Within GGA-PBEsol, La4Au in C2/m is found to have a density of 8.06 g/cm³, an energy above competing phases of 53 meV/atom and a states at Fermi level of 1.24 per eV per atom.
In the lab, Sb2Te3 (R-3m) shows a density of 6.5 g/cm³ (300 K) and a cohesive energy of 2.53 eV per atom (heats of formation). rhombohedral Sb2Te3 in R-3m was studied in r²SCAN, where its density equals 6.08 g/cm³, its energy above competing phases equals -36 meV/atom and its cohesive energy equals 2.51 eV/atom.
Sc16InGe7Se32 in P-43m was studied in r²SCAN, where its density equals 4.44 g/cm³, its energy above competing phases equals 84 meV/atom, its cohesive energy equals 4.53 eV/atom and its states at Fermi level equals 0.13 per eV per atom.
Within r²SCAN, Li5ReN4 in Pmmn is found to have a density of 4.26 g/cm³, an energy above competing phases of -105 meV/atom and a cohesive energy of 4.23 eV/atom.
Within r²SCAN, Au2WO4 in P-1 is found to have a density of 10.19 g/cm³, an energy above competing phases of 148 meV/atom and a cohesive energy of 4.95 eV/atom.
Within r²SCAN, FeAg24Sn7 in Imm2 is found to have a density of 9.74 g/cm³, an energy above competing phases of 59 meV/atom, a cohesive energy of 2.95 eV/atom and a states at Fermi level of 0.29 per eV per atom.
Within r²SCAN, NbIrGe in Pnma is found to have a density of 12.71 g/cm³, an energy above competing phases of 138 meV/atom, a cohesive energy of 6.40 eV/atom and a states at Fermi level of 0.20 per eV per atom.
Within r2SCAN+rVV10, ordered Ga0.5Al0.5P in P-4m2 is found to have a density of 3.25 g/cm³, an energy above competing phases of 4 meV/atom and a cohesive energy of 4.09 eV/atom.
Sc2OsSn in P4/mmm was studied in r²SCAN, where its density equals 8.32 g/cm³, its energy above competing phases equals 38 meV/atom, its cohesive energy equals 5.44 eV/atom and its states at Fermi level equals 0.24 per eV per atom.
K2In2Te3 in C2/m was studied in r2SCAN+rVV10, where its density equals 4.40 g/cm³, its energy above competing phases equals -21 meV/atom and its cohesive energy equals 2.97 eV/atom.
Within r2SCAN+rVV10, AgCuCdSiSe4 in I-4 is found to have a density of 5.53 g/cm³, an energy above competing phases of 18 meV/atom and a cohesive energy of 3.46 eV/atom.
Tb5Se4 in R-3m was studied in r²SCAN, where its density equals 8.05 g/cm³, its energy above competing phases equals 26 meV/atom and its states at Fermi level equals 0.52 per eV per atom.
Sr12Bi12O32(SO4) in P1 (without spin polarization) was studied in r²SCAN, where its density equals 6.92 g/cm³ and its cohesive energy equals 4.51 eV/atom.
Within r²SCAN, BiScO3 in R3c is found to have a density of 7.27 g/cm³ and a cohesive energy of 5.51 eV/atom.
Within r2SCAN+rVV10, ordered Ga0.5Al0.5Bi in I-42d is found to have a density of 6.73 g/cm³, a cohesive energy of 2.95 eV/atom and a states at Fermi level of 0.00 per eV per atom.
Hf8NbTe7Se32 in C2/m was studied in vdW-DF-cx, where its density equals 6.67 g/cm³ and its energy above competing phases equals 67 meV/atom.
Within r²SCAN, ErIrSn in P-62m is found to have a density of 12.86 g/cm³, an energy above competing phases of -91 meV/atom and a states at Fermi level of 0.60 per eV per atom.
Within r2SCAN+U, Mg7SnMo16O32 in I-42m is found to have a density of 5.63 g/cm³ and an energy above competing phases of 17 meV/atom.
Within r²SCAN, Ti2Nb2C3 in R-3m is found to have a density of 6.36 g/cm³, an energy above competing phases of -5 meV/atom, a cohesive energy of 7.27 eV/atom and a states at Fermi level of 0.21 per eV per atom.
Within r²SCAN, Ti16PtSi31 in C2 is found to have a density of 4.50 g/cm³, an energy above competing phases of 69 meV/atom, a cohesive energy of 5.20 eV/atom and a states at Fermi level of 0.38 per eV per atom.
In experiments on CoO (Fm-3m), the density is 6.46 g/cm³ and the cohesive energy is 911.8 kJ/mol, or 4.725 eV per atom (298 K). zincblende CoO was studied in r²SCAN, where its density equals 5.46 g/cm³ and its cohesive energy equals 4.90 eV/atom.
Within r2SCAN+rVV10, Ba2NbO4 in I4/mmm is found to have a density of 6.43 g/cm³, an energy above competing phases of 3 meV/atom, a cohesive energy of 6.32 eV/atom and a states at Fermi level of 0.27 per eV per atom.
NiAsO3 in P1 was studied in r²SCAN, where its density equals 5.09 g/cm³, its energy above competing phases equals 54 meV/atom and its cohesive energy equals 4.46 eV/atom.
KPrF4 in Pnma was studied in r2SCAN+rVV10, where its density equals 4.70 g/cm³ and its energy above competing phases equals -43 meV/atom.
Bi7CrSb24S48 in P1 was studied in r2SCAN+rVV10, where its density equals 4.98 g/cm³, its energy above competing phases equals 37 meV/atom and its cohesive energy equals 3.29 eV/atom.
Li2Ca3Zn2P4 in C2/m was studied in r2SCAN+rVV10, where its density equals 2.99 g/cm³, its energy above competing phases equals 62 meV/atom and its cohesive energy equals 3.47 eV/atom.
Within r2SCAN+rVV10, Pr2CoSn4 in Amm2 is found to have a density of 7.69 g/cm³, an energy above competing phases of 5 meV/atom and a states at Fermi level of 0.44 per eV per atom.
Within r²SCAN, CoNi4 in R-3m is found to have a density of 9.24 g/cm³, an energy above competing phases of 14 meV/atom, a cohesive energy of 4.66 eV/atom and a states at Fermi level of 1.17 per eV per atom.
Within r2SCAN+rVV10, Sc5Pb3 in P6_3/mcm (without spin polarization) is found to have a density of 7.33 g/cm³, a cohesive energy of 4.41 eV/atom and a states at Fermi level of 0.621 per eV per atom.
Within r²SCAN, ZrMoN in P4/nmm is found to have a density of 8.27 g/cm³, an energy above competing phases of 25 meV/atom, a cohesive energy of 6.64 eV/atom and a states at Fermi level of 0.39 per eV per atom.
Sr8Mn2FeN8 in C2/m was studied in r²SCAN, where its density equals 4.52 g/cm³, its energy above competing phases equals -1 meV/atom, its cohesive energy equals 4.20 eV/atom and its states at Fermi level equals 0.21 per eV per atom.
Within r²SCAN, Laves phase U2Fe3Ge in P63/mmc is found to have a density of 12.67 g/cm³, an energy above competing phases of 11 meV/atom, a cohesive energy of 4.95 eV/atom and a states at Fermi level of 1.07 per eV per atom.